Al6P5As in P-4m2, on the lattice of Ga6P5As by PBEsol => calculated VBM–CBM gap 1.26 eV
MgLi7 in P-6m2, no. 187, +0.8% biaxial strain in the (0001) plane by LDA => calculated VBM–CBM gap 0.00 eV